Computed values

wurtzite AlN containing 8.33 at.% scandium relative to total cations, (0001) monodomain film, in-plane biaxial strain +1%, a single quasi-random Al44Sc4N48 configuration
functional: r2SCAN+rVV10
clamped-ion contribution to the piezoelectric constant e33: -0.41 C/m2
ionic contribution to the piezoelectric coefficient e33: 2.39 C/m2
unrelaxed-ion elastic constant C33: 424 GPa

wurtzite GaN with Zn on 16.7% of the cation sites and Hf on 16.7% of the cation sites, (0001) film at 0% biaxial strain, one quasi-random Ga32Zn8Hf8N48 cell, single domain
functional: r2SCAN+rVV10
clamped-ion contribution to the piezoelectric constant e33: -0.90 C/m2
ionic contribution to the piezoelectric coefficient e33: 2.51 C/m2
unrelaxed-ion elastic constant C33: 407 GPa

wurtzite GaN with Mg on 8.33% of the cation sites and Hf on 8.33% of the cation sites, (0001) film at 0% biaxial strain, one quasi-random Ga40Mg4Hf4N48 cell, single domain
functional: r2SCAN+rVV10
clamped-ion contribution to the piezoelectric constant e33: -0.83 C/m2
ionic contribution to the piezoelectric coefficient e33: 2.08 C/m2
unrelaxed-ion elastic constant C33: 423 GPa

wurtzite AlN with Hf on 6.25% of the cation sites and compensating vacancies on 2.08% of the cation sites, (0001) film at +3% biaxial strain, one quasi-random Al44Hf3N48 cell, single domain
functional: r2SCAN+rVV10
clamped-ion contribution to the piezoelectric constant e33: -0.28 C/m2
ionic contribution to the piezoelectric coefficient e33: 2.83 C/m2
unrelaxed-ion elastic constant C33: 401 GPa

polar orthorhombic (Pca21) ZrO2 with Ba on 3.12% of the cation sites and compensating vacancies on 1.56% of the O sites, (111) film at +2% biaxial strain, one quasi-random Zr31BaO63 cell, single domain, axis 1 the long one and 3 along the polarization as counted from fluorite
functional: r2SCAN+rVV10
clamped-ion contribution to the piezoelectric constant e33: 0.60 C/m2
ionic contribution to the piezoelectric coefficient e33: -2.11 C/m2
unrelaxed-ion elastic constant C33: 395 GPa

wz-GaN:Zn,Nb with 8.33% Zn and 4.17% Nb as percentages of all cation sites, σ = 0, monodomain, single SQS configuration, Ga42Zn4Nb2N48
functional: r2SCAN+rVV10
clamped-ion contribution to the piezoelectric constant e33: -0.92 C/m2
ionic contribution to the piezoelectric coefficient e33: 1.79 C/m2
unrelaxed-ion elastic constant C33: 446 GPa

wurtzite AlN with Sc on 16.7% of the cation sites, with the dopants confined to every second basal plane, stress-free, Al40Sc8N48 cell, single domain
functional: r2SCAN+rVV10
clamped-ion contribution to the piezoelectric constant e33: -0.49 C/m2
ionic contribution to the piezoelectric coefficient e33: 2.31 C/m2
unrelaxed-ion elastic constant C33: 416 GPa

HfO2, polar orthorhombic phase (Pca21), coherently strained (101) film, -1% biaxial, single ferroelectric domain, 1-axis long, 3-axis parallel to the fluorite-referenced polarization
functional: r2SCAN+rVV10
clamped-ion contribution to the piezoelectric constant e33: 0.63 C/m2
ionic contribution to the piezoelectric coefficient e33: -2.13 C/m2
unrelaxed-ion elastic constant C33: 462 GPa

polar o-HfO2 co-doped on the cation sublattice with Y (3.12%) and Ta (3.12%), cell and ions relaxed to zero stress, single Hf30YTaO64 SQS cell, single-domain state, 1 along the long axis, 3 along P measured from the fluorite phase
functional: r2SCAN+rVV10
clamped-ion contribution to the piezoelectric constant e33: 0.62 C/m2
ionic contribution to the piezoelectric coefficient e33: -2.05 C/m2
unrelaxed-ion elastic constant C33: 453 GPa

wz-ZnO with Mg on 50% of all cation sites, added plane by plane to adjacent (0001) layers, fully relaxed Zn24Mg24O48 supercell, single-domain
functional: r2SCAN+rVV10
clamped-ion contribution to the piezoelectric constant e33: -0.36 C/m2
ionic contribution to the piezoelectric coefficient e33: 1.93 C/m2
unrelaxed-ion elastic constant C33: 283 GPa

wurtzite AlN containing 20.8 at.% boron relative to total cations, σ = 0, monodomain, single SQS configuration, Al38B10N48
functional: r2SCAN+rVV10
clamped-ion contribution to the piezoelectric constant e33: -0.48 C/m2
ionic contribution to the piezoelectric coefficient e33: 1.45 C/m2
unrelaxed-ion elastic constant C33: 530 GPa

Ca-substituted polar orthorhombic ZrO2 with Ca on 3.12% of cation sites and 1.56% of the O sites vacant to compensate it, (001)-oriented film, ε = -3% (biaxial), one Zr31CaO63 special quasirandom structure, monodomain, x1 along the long cell axis, x3 along P referenced to fluorite
functional: r2SCAN+rVV10
remark: functionals disagree widely
clamped-ion contribution to the piezoelectric constant e33: 0.67 C/m2
ionic contribution to the piezoelectric coefficient e33: -1.21 C/m2

wurtzite AlN containing 16.7 at.% lanthanum relative to total cations, (0001) monodomain film, in-plane biaxial strain -3%, a single quasi-random Al40La8N48 configuration
functional: r2SCAN+rVV10
clamped-ion contribution to the piezoelectric constant e33: -0.77 C/m2
ionic contribution to the piezoelectric coefficient e33: 1.53 C/m2
unrelaxed-ion elastic constant C33: 441 GPa

Gd-substituted polar orthorhombic ZrO2 with Gd on 6.25% of cation sites and 1.56% of the O sites vacant to compensate it, (001)-oriented film, ε = +2% (biaxial), one Zr30Gd2O63 special quasirandom structure, monodomain, x1 along the long cell axis, x3 along P referenced to fluorite
functional: r2SCAN+rVV10
clamped-ion contribution to the piezoelectric constant e33: 0.56 C/m2
ionic contribution to the piezoelectric coefficient e33: -2.46 C/m2
unrelaxed-ion elastic constant C33: 399 GPa

wurtzite AlN with Mg on 8.33% of the cation sites and Hf on 8.33% of the cation sites, (0001) film at +2% biaxial strain, one quasi-random Al40Mg4Hf4N48 cell, single domain
functional: r2SCAN+rVV10
clamped-ion contribution to the piezoelectric constant e33: -0.32 C/m2
ionic contribution to the piezoelectric coefficient e33: 2.76 C/m2
unrelaxed-ion elastic constant C33: 397 GPa

wurtzite Al0.75Sc0.25N with La on 8.33% of the cation sites, (0001) film at +2% biaxial strain, one quasi-random Al32Sc12La4N48 cell, single domain
functional: r2SCAN+rVV10
clamped-ion contribution to the piezoelectric constant e33: -0.43 C/m2
ionic contribution to the piezoelectric coefficient e33: 3.19 C/m2
unrelaxed-ion elastic constant C33: 341 GPa

layer-ordered wurtzite AlN with Sc on 41.7% of cation sites, all in every second (0001) cation layer, fully relaxed Al28Sc20N48 supercell, single-domain
functional: r2SCAN+rVV10
clamped-ion contribution to the piezoelectric constant e33: -0.58 C/m2
ionic contribution to the piezoelectric coefficient e33: 2.55 C/m2
unrelaxed-ion elastic constant C33: 343 GPa

polar orthorhombic (Pca21) HfO2 with Ca on 3.12% of the cation sites and compensating vacancies on 1.56% of the O sites, (001) film at +2% biaxial strain, one quasi-random Hf31CaO63 cell, single domain, axis 1 the long one and 3 along the polarization as counted from fluorite
functional: r2SCAN+rVV10
clamped-ion contribution to the piezoelectric constant e33: 0.53 C/m2
ionic contribution to the piezoelectric coefficient e33: -2.49 C/m2
unrelaxed-ion elastic constant C33: 425 GPa

vacancy-compensated Mg-doped wurtzite Al0.67Sc0.33N (Mg on 6.25% of cation sites, vacancies on 2.08% of N sites), σ = 0, monodomain, single SQS configuration, Al29Sc16Mg3N47
functional: r2SCAN+rVV10
clamped-ion contribution to the piezoelectric constant e33: -0.46 C/m2
ionic contribution to the piezoelectric coefficient e33: 3.13 C/m2
unrelaxed-ion elastic constant C33: 348 GPa

wz-GaN:Zn,Nb with 16.7% Zn and 8.33% Nb as percentages of all cation sites, σ = 0, monodomain, single SQS configuration, Ga36Zn8Nb4N48
functional: r2SCAN+rVV10
clamped-ion contribution to the piezoelectric constant e33: -0.96 C/m2
ionic contribution to the piezoelectric coefficient e33: 1.88 C/m2
unrelaxed-ion elastic constant C33: 435 GPa

Cr-substituted polar orthorhombic HfO2 with Cr on 18.8% of cation sites and 4.69% of the O sites vacant to compensate it, cell and ions relaxed to zero stress, single Hf26Cr6O61 SQS cell, single-domain state, 1 along the long axis, 3 along P measured from the fluorite phase
functional: r2SCAN+rVV10
clamped-ion contribution to the piezoelectric constant e33: 0.52 C/m2
ionic contribution to the piezoelectric coefficient e33: -2.15 C/m2
unrelaxed-ion elastic constant C33: 441 GPa

polar o-HfO2 co-doped on the cation sublattice with Gd (3.12%) and Ta (3.12%), cell and ions relaxed to zero stress, single Hf30GdTaO64 SQS cell, single-domain state, 1 along the long axis, 3 along P measured from the fluorite phase
functional: r2SCAN+rVV10
clamped-ion contribution to the piezoelectric constant e33: 0.62 C/m2
ionic contribution to the piezoelectric coefficient e33: -2.07 C/m2
unrelaxed-ion elastic constant C33: 452 GPa

polar orthorhombic (Pca21) ZrO2 with Tm on 12.5% of the cation sites and compensating vacancies on 3.12% of the O sites, stress-free, one quasi-random Zr28Tm4O62 cell, single domain, axis 1 the long one and 3 along the polarization as counted from fluorite
functional: r2SCAN+rVV10
remark: functionals disagree widely
clamped-ion contribution to the piezoelectric constant e33: 0.51 C/m2
ionic contribution to the piezoelectric coefficient e33: -1.00 C/m2

polar orthorhombic (Pca21) Hf0.5Zr0.5O2 with Ge on 3.12% of the cation sites and uncompensated vacancies on 3.12% of the O sites, stress-free, one quasi-random Zr16Hf15GeO62 cell, single domain, axis 1 the long one and 3 along the polarization as counted from fluorite
functional: r2SCAN+rVV10
clamped-ion contribution to the piezoelectric constant e33: 0.64 C/m2
ionic contribution to the piezoelectric coefficient e33: -2.18 C/m2
unrelaxed-ion elastic constant C33: 421 GPa

wurtzite Al0.75Sc0.25N with 8.33% of the anions replaced by P, σ = 0, monodomain, single SQS configuration, Al36Sc12P4N44
functional: r2SCAN+rVV10
clamped-ion contribution to the piezoelectric constant e33: -0.46 C/m2
ionic contribution to the piezoelectric coefficient e33: 2.64 C/m2
unrelaxed-ion elastic constant C33: 377 GPa

polar orthorhombic (Pca21) Hf0.5Zr0.5O2 with Y on 18.8% of the cation sites and compensating vacancies on 4.69% of the O sites, stress-free, one quasi-random Hf13Zr13Y6O61 cell, single domain, axis 1 the long one and 3 along the polarization as counted from fluorite
functional: r2SCAN+rVV10
remark: the polar phase is strongly distorted; a more distorted form of the stress-free polar phase is lower; functionals disagree widely
clamped-ion contribution to the piezoelectric constant e33: 0.43 C/m2
ionic contribution to the piezoelectric coefficient e33: -1.15 C/m2

Sc-substituted polar orthorhombic Hf0.5Zr0.5O2 with Sc on 6.25% of cation sites and 1.56% of the O sites vacant to compensate it, (111)-oriented film, ε = -2% (biaxial), one Hf15Zr15Sc2O63 special quasirandom structure, monodomain, x1 along the long cell axis, x3 along P referenced to fluorite
functional: r2SCAN+rVV10
clamped-ion contribution to the piezoelectric constant e33: 0.62 C/m2
ionic contribution to the piezoelectric coefficient e33: -2.28 C/m2
unrelaxed-ion elastic constant C33: 457 GPa

polar orthorhombic (Pca21) Hf0.5Zr0.5O2 with Ga on 6.25% of the cation sites and compensating vacancies on 1.56% of the O sites, (001) film at -1% biaxial strain, one quasi-random Hf15Zr15Ga2O63 cell, single domain, axis 1 the long one and 3 along the polarization as counted from fluorite
functional: r2SCAN+rVV10
clamped-ion contribution to the piezoelectric constant e33: 0.60 C/m2
ionic contribution to the piezoelectric coefficient e33: -1.46 C/m2
unrelaxed-ion elastic constant C33: 454 GPa

w-GaN, single-domain (0001) epitaxial film, +1% in-plane biaxial strain
functional: r2SCAN+rVV10
clamped-ion contribution to the piezoelectric constant e33: -0.83 C/m2
ionic contribution to the piezoelectric coefficient e33: 1.73 C/m2
unrelaxed-ion elastic constant C33: 449 GPa

wurtzite AlN with Zn on 25% of the cation sites and Ge on 25% of the cation sites, stress-free, one quasi-random Al24Zn12Ge12N48 cell, single domain
functional: r2SCAN+rVV10
clamped-ion contribution to the piezoelectric constant e33: -0.68 C/m2
ionic contribution to the piezoelectric coefficient e33: 1.64 C/m2
unrelaxed-ion elastic constant C33: 467 GPa